DFT results

formula & symmetry & theory & result \\
\hline
PbCd$_3$S$_3$Te & P3m1 & HISS & calculated E$_g$ (direct) 1.541 eV; directional harmonic mean hole mass ⟨1/m$_h$*⟩⁻¹ 0.378 m₀ \\
PbMg$_2$I$_6$ & C2/m & DSH & calculated E$_g$ (direct) 4.408 eV \\